Simulation summary

DFT-PBEsol run on SnSr2GeP4 (#82) finished: formation energy per atom = -0.54 eV/atom